Computed values

[HSE06] ZrSnSe4, point defect Sc_Zr in a sheet, substitution level 1/4: computed widest gap near the Fermi level = 1.157 eV, computed gap between filled and empty levels = 0.000 eV
[HISS] ordered InP0.5As0.25Sb0.25 [P3m1], (11-20) surface plane, 6.4 Å slab: computed band gap = 1.63 eV
[r²SCAN] NaLi2AsO4 [Pmn21], P substituting for O (site 2 of 3), 1 in 16: net spin moment of the cell = 1 μB, largest spin moment on one atom = 0.414 μB
[LDA] CaZr5N6 [C2/m], (010) surface, 9.7 Å film (remark: doubtful): density of states within about 0.2 eV of the Fermi level = 0.349 states/eV per atom